When platinum at the aluminum position (Pt_Al) in α-Al₂O₃ (charge +1, atom: O with 3 Al at 1.89 to 2.06 Å and 1 Pt at 2.00 Å, 2.0 Å from the defect) is calculated with r2SCAN, the Bader charge of O (ground state) is -1.39 e and the change in the Bader charge of O (from the perfect crystal) is 0.28 e.

When a native oxygen interstitial (Oᵢ) in monoclinic HfO₂ (in the q = -2 charge state) is calculated with r2SCAN, the Bader charge of O (one atom 0.0 Å from the defect's centre) is -1.28 e, the Bader charge of Hf (mean over 2 atoms 2.1 Å from the defect's centre) is 2.62 e, the Bader charge of Hf (one atom 2.2 Å from the defect's centre) is 2.65 e, the Bader charge of O (one atom 2.3 Å from the defect's centre) is -1.28 e, the Bader charge of O (one atom 2.4 Å from the defect's centre) is -1.28 e and the Bader charge of O (one atom 2.5 Å from the defect's centre) is -1.28 e.

When an O atom (bonded to 2 Hf at 1.97 to 2.10 Å and 1 Ti at 2.08 Å; 3.0 Å from the defect's centre; 2.0 Å into the monoclinic HfO2(010) from the electrode's outer plane) at interstitial F (2.0 Å into the monoclinic HfO2(010) from the electrode's outer plane) in a stack of TiN(001)/HfO₂(010)/TiN(001) heterostructure with HfO₂ in the monoclinic phase is calculated with r2SCAN (remark: one small model of the interface; the stack has a lower, rebuilt form; includes a wider rearrangement of the stack; atoms move off their sites), the Bader charge of O (ground state) is -1.32 e and the gain of electrons on the atom with a core hole (in the bands within about 1 eV of the Fermi level) is -0.01.

When In on Zr's site in monoclinic ZrO2 in P21/c (charge -1, atom: O with 3 Zr at 2.12 to 2.22 Å and 1 In at 2.40 Å, 2.4 Å from the defect) is calculated with r2SCAN, the Bader charge of O (ground state) is -1.34 e and the change in the Bader charge of O (from the perfect crystal) is 0.02 e.